First-principles data

Compound & Space group & Case & Theory & Result \\
\hline
ScZr2NbFe8 & P-4m2 & double counting: fixed, bands: pbesol, kelvin: 600 & PBEsol+DMFT at 600 K with a fixed double counting & magnetic ions' share of the states at the poorer edge of the gap by DMFT, taken as 0 if there is no gap or a wide band sets it 0.00 % \\
Ca3AgCoFe3O12 & R3 & - & r²SCAN & theoretical band gap 0.00 eV \\